Calculations on a (110) slab of stetindite (CeSiO4) (film thickness 4.9 Å) with DFT (PBEsol) yield a surface energy of 0.95 J/m^2.